H-passivated Ge(100)-2×1 surface with H–Ge–Ge–H dimers, ordered monolayer of the alkene C14H12 (Ge-H* + R-CH=CH2 → Ge-CH2CH2R*, R = biphenyl-4-yl), molecular coverage 3.13 nm⁻², 2 per periodic cell by rev-vdW-DF2 (remark: this kind of calculation missed its lab check; such tilts were far too large) -> average angle between the molecular tails and the surface normal 47.5 °
HI adsorbed on (112)-oriented, Si-terminated tetragonal WSi2 after prior adsorption of 14.5 F atoms/nm², simulation cell of 1.24 nm² in the surface plane by rev-vdW-DF2 (remark: the surface itself rearranges; the layer rearranges into a lower form than its reference; the layer has a lower arrangement that the search missed; may include a further rebuilding of the surface) -> iodine–hydrogen bond length in the adsorbate 1.63 Å
amorphous In-Ga-Zn-O (In:Ga:Zn = 4:2:3), Zn atom (neighbours O at 1.89, 1.95, 2.03 and 2.06 Å; nearest metal Zn at 2.67 Å; 4.77 Å from the defect) at an O vacancy holding one H (charge 0; as H on metal; the missing O was bonded to 2 In and 1 Zn; nearest metals Zn at 1.8 Å, In at 1.8 Å, In at 3.3 Å, Ga at 3.5 Å and In at 3.5 Å) by HSE06 on r²SCAN geometries (remark: not checked against measurements; a learned potential made the glass; it may ionize in a larger cell; the isotropic part lacks core polarization; this form is never the stable one in HSE06) -> isotropic value of the ⁶⁷Zn hyperfine A tensor 1.0 MHz, smallest-magnitude principal value of the ⁶⁷Zn hyperfine tensor 1.4 MHz, ⁶⁷Zn HFC tensor principal value of intermediate magnitude -2.3 MHz, ⁶⁷Zn HFC tensor principal value of greatest magnitude 3.9 MHz
transition state of the gas-phase ligand exchange Ir(hfac)(CO)2 + AlCl3 → IrCl(CO)2 + Al(hfac)Cl2, singlet path, step 2 of 2; hfac: hexafluoroacetylacetonate by ωB97X-D3(BJ) -> r_Al–O (bond formed during the reaction) 1.88 Å, Al-O Mayer bond order (bond formed by the reaction) 1.15
SiH2Cl2 on the clean rutile GeO2(110) surface, molecularly adsorbed at 0.93 per nm² by ωB97M-V//r²SCAN+rVV10 (remark: not checked against measurements; depends on the slab's thickness; at best metastable, as a reacted form is lower in r2SCAN+rVV10) -> adsorption energy, negative when adsorption is favourable -0.94 eV
α-Bi2Se3, bismuth-site phosphorus (PBi) by r²SCAN+rVV10 with HSE06 band edges (remark: this method missed its lab check) -> single stable charge state of the dopant 0.00 e
4H-SiC, oxygen–beryllium defect pair (O_i–Be_Si), 4H polytype, charge -1, spin 1/2, on the quasi-cubic site of Si, about Cs symmetry, nucleus: C with 3 Si at 1.85 to 1.87 Å and 1 Be at 1.92 Å, 3.06 Å from the atom with the most spin by r²SCAN on HSE06 geometries (remark: in a test radical the isotropic part was over 25% off the all-electron value) -> carbon-13 contact hyperfine coupling 31.0 MHz, b(¹³C) (where A∥ = a + 2b) 3.00 MHz
rhombohedral Sb2Te3, antimony-site erbium (ErSb), μi = μi(pure element) for every species by rev-vdW-DF2 with HSE06 band edges (remark: an unsure finite-size correction; the guest's 4f shell is frozen; not checked against measurements) -> ΔHf (EF = E_VBM + Eg/2) -2.91 eV, q minimizing the formation energy E_f(q) at EF = Eg/2 above the VBM 0.00 e
thermal ALD of ZrSi2 on Si-terminated ZrSi2(021) (axes c < a < b) from ZrCp2Cl2, then SiHCl3, then H2, doses: 10 Pa for 2 s then 100 Pa for 10 s then 100 Pa for 10 s, with 5 s purges by a mean-field microkinetic model on rev-vdW-DF2 (worse than guessing on published processes) (remark: this model missed its lab check; the model has no sink for the precursor's carbon, so any that stays limits growth; some by-products' volatility is assumed; etching, with solid C favoured; that may be false, as this functional puts deposition too far uphill; the amount may depend on the film's assumed reach) -> net Si deposition per ALD cycle at 400 °C -10 atoms/nm², net Zr deposition per ALD cycle at 400 °C -5.0 atoms/nm²
the aqueous conversion of [Zr(C2H3O2)(OH)(H2O)5]²⁺ (dodecahedral, singlet, ligand bound by 2 carboxyl O) to [Zr(C2H3O2)(OH)(H2O)6]²⁺ (dodecahedral, singlet, ligand bound by 1 carboxyl O), balanced by liquid water; ligand, in any protonation state: acetate by PBE0-D3(BJ)/SMD//B3LYP-D4 with no outer waters (remark: not checked against measurements) -> change in standard Gibbs free energy at 25 °C 18.1 kJ/mol
monoclinic HfO2 in P21/c, silicon–silicon defect pair (SiHf–SiHf), net magnetization 1 μB (q = +1), 0 μB (q = 0) by HSE06 + one-dimensional multiphonon theory (remark: the host also self-traps holes; from an extrapolated curve; such values missed their lab check badly, and real capture can be far faster) -> σp(T = 300 K) for direct multiphonon capture of a hole at a defect of charge 0 9.1e-16 cm², σp(T = 150 K) for direct multiphonon capture of a hole at a defect of charge 0 1.2e-15 cm², σp(T = 450 K) for direct multiphonon capture of a hole at a defect of charge 0 7.6e-16 cm², Cp (300 K, direct multiphonon capture, defect charge q = 0 before capture) 6e-09 cm³/s, thermal activation energy of σp near 300 K, hole capture by the defect in charge state 0 -0.01 eV
CH3CCH2 adsorbed on the Al/Cu-terminated (001) surface of η2-CuAl, indexed with b < c < a by rev-vdW-DF2 (remark: this method missed its lab check) -> ΔEf [CH4(g)/H2(g) reference] 2.47 eV
wurtzite GaN in P63mc, sulfur–lithium defect pair (SN–LiGa), charge 0, spin 1/2, about Cs symmetry, nucleus: N with 3 Ga at 1.94 to 1.97 Å and 1 Li at 2.23 Å, with the most spin by r²SCAN on HSE06 geometries -> ¹⁴N NQCC 3.58 MHz, Voronoi spin population of the atom 0.702 electrons
Ru(Me-amd)2(CO)2 adsorbed on Ru/Si-terminated CsCl-type RuSi(110), Me-amd: N,N'-dimethylacetamidinate by detailed balance with unit sticking on optB88-vdW//rev-vdW-DF2 (remark: the same calculation in rev-vdW-DF2 missed its lab check on binding energies) -> desorption rate constant at 300 °C, log10(k/s⁻¹) 10.5, desorption rate constant at 400 °C, log10(k/s⁻¹) 12.2
AlOs in Pm-3m, aluminum-site hafnium (HfAl), element-rich limits at μi = μi(pure element) or where a vacancy formation energy reaches zero, other compounds neglected by optB86b-vdW on r²SCAN geometries (remark: not checked against measurements) -> Hf impurity formation energy in the Os-rich limit, referenced to bulk Hf -1.19 eV, Hf impurity formation energy in the Al-rich limit, referenced to bulk Hf -0.45 eV
(001)-oriented anatase-phase TiO2 with HBr adsorbed on its previously bare surface at an areal density of 10.9 nm⁻², lateral cell area of 1.28 nm² by HSE06//r²SCAN+rVV10 (remark: a lower structure may exist; a rebuilt layer, which a real surface needn't reach; the starting surface has a lower form) -> change in the vacuum level from the unmodified surface, with potentials aligned deep in the slab 1.01 eV